Calculated properties

Q: What does r²SCAN give for GaO (gallium monoxide) [P41212] (remark: without LO-TO splitting)?
A: The highest zone-center phonon is 815 cm⁻¹.

Q: What does r2SCAN+rVV10 give for MgSeO3·6H2O [R3] (remark: without LO-TO splitting)?
A: The highest zone-center phonon is 3463 cm⁻¹.

Q: What does r²SCAN give for orthorhombic Y3Ge5 (remark: without LO-TO splitting)?
A: The highest zone-center phonon is 222 cm⁻¹.

Task: estimate the r2SCAN+U result for SrCaNiWO6 [Pc] (remark: without LO-TO splitting).
Answer: highest zone-center phonon 836 cm⁻¹

Q: What does r2SCAN+rVV10 give for ZnPSeS2 [C2/m] (remark: without LO-TO splitting)?
A: The highest zone-center phonon is 561 cm⁻¹.

Q: What does r2SCAN+rVV10 give for Cs2TeI6 [Fm-3m] (remark: without LO-TO splitting)?
A: The highest zone-center phonon is 160 cm⁻¹.

Q: What does r2SCAN+U give for Ca2CoSi2O7 [P-421m] (remark: without LO-TO splitting)?
A: The highest zone-center phonon is 1028 cm⁻¹.

Task: estimate the r2SCAN+U result for SnMnMgLaO6 [Pc] (remark: without LO-TO splitting).
Answer: highest zone-center phonon 712 cm⁻¹

Task: estimate the r²SCAN result for K2Mo3O10 (potassium trimolybdate) [C2/c] (remark: without LO-TO splitting).
Answer: highest zone-center phonon 987 cm⁻¹

Task: estimate the r2SCAN+rVV10 result for In4CdAs4Se [R3m] (remark: without LO-TO splitting).
Answer: highest zone-center phonon 227 cm⁻¹

Task: estimate the r2SCAN+U result for NiCoP2O7 (nickel cobalt pyrophosphate) [C2] (remark: without LO-TO splitting).
Answer: highest zone-center phonon 1148 cm⁻¹

Q: What does r²SCAN give for Mg5Pt10Si16 [F-43m] (remark: without LO-TO splitting)?
A: The highest zone-center phonon is 487 cm⁻¹.